DFT results

## α-quartz-type GaAsO4 (No. 152), hole transport
r2SCAN+SOC results
remark: The holes are so heavy that they may hop rather than move in bands, which the calculation assumes
S (300 K, doping 1e+18 cm⁻³): 842 μV/K
S (300 K, doping 1e+19 cm⁻³): 644 μV/K
S (300 K, doping 1e+20 cm⁻³): 445 μV/K
S (300 K, doping 1e+21 cm⁻³): 244 μV/K